Crystal  System  Theory  Remark  Result
a-InGaZnO4 with a surface OH coverage of 6.9 per nm²  reaction O-H* + HfCl4 → O-HfCl3* + HCl, 1.16 nm² of surface per supercell  rev-vdW-DF2//r2SCAN+rVV10  r2SCAN+rVV10 missed its lab check on barriers; one patch of a glass that a learned potential made; the slab has a lower form  transition-state energy (relative to the separated reactants) -1.44 eV
fluorinated monoclinic ZrO2(-111), with 18.0 F per nm²  top Zr atom (originally bonded to already come out onto the surface, 6.4 Å from its site, and has 6 F) carrying 2 acac (the surface has 2 F fewer), in a rebuilt form of the surface, 1.33 nm² cell  r2SCAN+rVV10  crowded by its periodic images; includes a rearrangement of the surface; the surface has many rebuilt forms, and lower ones may exist; the surface is metastable, as it has a lower form  Bader charge of the Zr atom 2.77 e; total Bader charge of the ligands -1.08 e; outward displacement of the Zr atom 0.06 Å; length of the Zr atom's shortest bond to the surface 2.12 Å; number of the Zr atom's remaining bonds to the surface 3